Simulation summary

MgCN2 [R-3m], +1% uniaxial strain along [0001] by HSE06 hybrid DFT => average transverse strain -0.283 %
Na2PbCdCl6 [R3], +1% uniaxial strain along [1-100] by r2SCAN meta-GGA => average transverse strain -0.359 %